Computed values

* subsurface interstitial B under the Co/Si-terminated CoSi(100) surface, 1.3 B atoms/nm², most stable site 2.15 to 4.3 Å deep: BEEF-vdW on rescaled rev-vdW-DF2 geometries (remark: the same calculation in rev-vdW-DF2 missed its lab check on pure metals; metastable, as a structure with a displaced host atom lies lower; reference state: run without spin, though it may be magnetic) energy relative to the B adatom 1.02 eV